HfZr2O6 (P-3m1), at 2 GPa | GW (G0W0@PBE) | calculated Eg^dir: 5.088 eV
zinc blende ZnO | GW (G0W0@PBE) | calculated Eg^dir: 1.925 eV [experiment: band gap = 3.27 eV (zinc blende)]